[HSE06] Ir₂RhAl₃ [Cmmm], +1% biaxial strain in the (001) plane: frequency of the lowest Γ-point optical mode (negative values denote imaginary frequencies) = 112.5 cm⁻¹
[AM05] BaPd₂Ag₄ [I4/mmm]: density of states within about 0.2 eV of the Fermi energy = 0.341 states/eV per atom
[r²SCAN+D3(BJ)] VTaCSe₂ [P3m1], -0.75% biaxial strain in the (11-20) plane (remark: without LO-TO splitting): highest optical phonon frequency at Γ = 600 cm⁻¹
[PBEsol] delafossite AgAlO₂ [R3̄m], -1.6% biaxial strain in the (0001) plane: E(ε) − E(0) = 7.197 meV/atom, mean in-plane stress (negative in compression) = -6.386 GPa
[PET-OMAD-S (machine-learned potential)] Ti2Ni [I4/mmm], +2.4% biaxial strain in the (001) plane: E(ε) − E(0) = 8.638 meV/atom, mean in-plane stress (negative in compression) = 4.340 GPa
[HSE06] Zr₃Te [Pm3̄n], on the lattice of Ti3Te: calculated E_gap = 0.0 eV
[PBEsol] kesterite-type Cu₂ZnGeSe₄: bulk modulus B0 = 70 GPa
[PBEsol] CsLiCu₂Br₄ [I222]: hole effective mass mh* harmonically averaged over directions = 1.511 m₀, G_VRH = 4.02 GPa, polycrystalline Young's modulus (Hill) = 10.63 GPa, Poisson's ratio (Hill) = 0.324, longitudinal wave velocity of the polycrystalline aggregate = 1.976 km s⁻¹
[PBEsol] Cs₂Rb₂OAt₂ [I4/mmm]: elastic constant C33 = 19.75 GPa, elastic constant C44 = 1.13 GPa, Poisson's ratio (Hill) = 0.335
[HSE06] Al₃NP₂ [P3m1], -3% biaxial strain in the (0001) plane, other dimensions held: avg. NN distance rNN = 2.093 Å, shortest Al–X distance (X in the first shell) = 1.876 Å, distance from Al to its farthest first-shell neighbor = 2.313 Å
[PBEsol] Ca2EuZn2Ga [I4/mmm]: ρ = 5.034 g/cc, avg. NN distance rNN = 3.122 Å, cell parameter a = 5.146 Å, unit-cell parameter c = 21.55 Å, average distance d_avg from Ca to the 8 nearest atoms = 3.141 Å, average distance d_avg from Eu to the 8 nearest atoms = 3.133 Å
[HSE06] Pb₃CdSeTe₃ [Amm2]: formation energy per atom = -0.5 eV per atom